compound & symmetry & system & functional & remark & result \\
\hline
Rh$_7$Ir$_3$ intermetallic & C2/m, #12 & dilute Sn dopant & GGA-PBEsol & - & heat of solution of tin on the iridium sublattice -0.86 eV; solution energy of Sn on the Ir site at saturation 0.24 eV; volume change per Sn atom substituting for Ir 4.7 Å³ \\
Mg2VRh5B2 & P4/mbm & - & r2SCAN+rVV10 & the magnetic order is undecided & net spin moment 0.00 μ_B/atom \\
SrCu$_3$Sb$_2$ (strontium copper antimonide) & C2/m, #12 & - & r2SCAN, from the Fermi surface & - & directionally averaged Drude plasma energy 3.18 eV \\
cubic BaNbO$_3$ & - & (211) facet & r2SCAN+rVV10 & - & electron work function 2.62 eV \\
Zr$_2$Ta$_2$C$_3$ (zirconium tantalum carbide) & R$\bar{3}$m, #166 & - & r²SCAN & - & computed band-gap energy 0.00 eV \\
CuGe$_{64}$ (copper germanide) & R$\bar{3}$m, #166 & B$_{\mathrm{i}}$ defect & r²SCAN & - & effective volume of one added boron atom 9.5 Å³; change in total cell magnetisation on addition of one boron atom 0.00 Bohr magnetons \\
Mg$_4$Rh$_3$Zn intermetallic & I4/mmm, #139 & - & r²SCAN & - & net spin moment 0.00 μ_B/atom \\
VBe$_{15}$Si$_{16}$As$_{32}$ & I$\bar{4}$, #82 & - & r2SCANh & the magnetic order is undecided & maximum local magnetic moment 2.21 Bohr magnetons; volume magnetization μ$_{0M}$ 0.03 T \\
SnSiSe$_4$ & I$\bar{4}$, #82 & - & r²SCAN & - & G 12 GPa; Young's modulus 29 GPa \\
Ta$_7$Mo$_5$ intermetallic & Cmmm, #65 & (061) facet & r²SCAN & - & electron work function 4.69 eV \\
β-WB & Cmcm, #63 & - & r²SCAN & - & weighted surface energy γ̄ (Wulff shape) 2.431 J m-2; fractional area of the dominant set of symmetry-equivalent faces on the Wulff polyhedron 65 %; flatness of the Wulff polyhedron 1.06; particle elongation (Gibbs–Wulff construction) 1.05; sphericity of the equilibrium crystal shape 0.90; E$_f$ of a 5 nm nanoparticle -0.155 eV/atom \\
Hf$_3$CS$_3$ & P2$_1$/m, #11 & - & r²SCAN & - & G 74 GPa; Young's modulus 178 GPa \\
TiVN$_2$ (titanium vanadium nitride) & P4/mmm, #123 & (110) facet & the study of adsorption in HSE06+D4 (starting from r2SCAN's structures) & - & H* adsorption energy ΔE$_{ads}$ (hybrid DFT, HSE06+D4) 0.37 eV; OH adsorption energy (HSE06+D4) -0.71 eV; ΔΔE_ads(H − OH) with the D4-corrected HSE06 hybrid functional 1.08 eV \\
CaV$_2$O$_6$ (calcium vanadium oxide) & Pbcn, #60 & - & r²SCAN & - & ρ 3.89 g/cm³; decomposition energy (negative if stable) 10 meV/atom; E$_{coh}$ 5.97 eV/atom \\
cubic perovskite BaNpO$_3$ & - & - & r2SCAN+rVV10 & - & computed band-gap energy 1.25 eV \\
La$_3$Al$_4$Si$_6$ (lanthanum aluminum silicide) & P$\bar{3}$m1, #164 & - & r²SCAN & - & volume 21.8 Å³ per atom \\